DFT results

Q: What does r2SCAN+D3(BJ) give for a neutral Te vacancy defect (Vac(Te)) (site 2 of 4) in InSbSTe₂ [P1, #1] (30-atom cell)?
A: The average outward movement of the atoms coordinating the defect site is -0.123 angstrom and the displacement d_max of the most displaced host atom is 1.235 angstrom.

Task: estimate the HISS result for the (11-20) surface of InAl3PAs3 [R3m] (10.1 Å film) (remark: doubtful: it includes the strain energy of another functional's geometry).
Answer: surface energy γ 0.9 J m-2

Task: estimate the rev-vdW-DF2+SOC result for NiBa₂F₆ [P3̄m1, #164].
Answer: highest spin magnetic moment among all atomic sites 1.653 μB and maximum absolute site-resolved orbital moment m_orb 0.150 μB
Experimentally, NiBa2F6 (tetragonal, I4/mmm) has an ordered moment of 1.9 μB (for Ni, 4.2 K).

Q: What does HSE06 give for InAg₂Mg₈ (010) [Imm2, #44] (7.1 Å film)?
A: The calculated band gap is 0.0 eV.

Q: What does HISS give for Au₂RhY [I4̄m2, #119]?
A: The density of electronic states g(E) within roughly 0.4 eV on either side of the Fermi level is 0.282 states/eV per atom.

Q: What does optPBE-vdW give for a neutral interstitial H atom (Hᵢ) in Zn₂Pb₃S₅ [C2/m, #12] (30-atom cell, from the pure elements) (remark: doubtful: it includes the strain energy of another functional's geometry)?
A: The defect formation enthalpy ΔHf is 1.0 eV.

Q: What does PBEsol give for Nb incorporated on the Te sublattice (Nb(Te)) in K₂TeS₃ [P2₁/c, #14] (1 in 4) (remark: doubtful: the moment doesn't fit the electron count, so bands are partly filled on this k-mesh)?
A: The net spin magnetic moment per cell is 0.501 μB and the highest spin magnetic moment among all atomic sites is 0.147 μB.

Task: estimate the r2SCAN+SOC result for a neutral Ru-on-La antisite (3-fold site) in CaLa2Ru [C2/m] (24-atom cell, from the pure elements).
Answer: defect formation enthalpy ΔHf 2.0 eV

Task: estimate the HSE06 result for PdCo₂Ni [P3m1, #156].
Answer: density of electronic states g(E) within roughly 0.4 eV on either side of the Fermi level 0.458 states/eV per atom, spin polarization near EF -46.84 % and highest spin magnetic moment among all atomic sites 2.099 μB

Q: What does r2SCAN+SOC give for Ca₄BaTeSe₄ [C2/m, #12] (remark: doubtful: it includes the strain energy of another functional's geometry)?
A: The formation energy per atom is -2.2 eV per atom.

Task: estimate the HSE06 result for ZrLi₂O₃ (010) [Cmmm, #65] (19.0 Å film).
Answer: surface energy γ 0.6 J m-2

Task: estimate the r²SCAN result for Sn₂Pb₃Se₅ [R3̄m, #166].
Answer: unit-cell edge length a 4.323 angstrom, lattice parameter c 53.00 angstrom, mass per unit volume 7.281 g/cm^3, mean distance to the closest neighbouring atom 3.045 angstrom and smallest interatomic separation 3.020 angstrom